Calculations on RuPd3Si2Ge2 (Pm) with PET-MAD-S 1.6 (machine-learned potential) yield a bulk modulus B_0 of 144 GPa.
Calculations on Au2GeBi2 (P-1) with r²SCAN yield a bulk modulus B_0 of 55 GPa.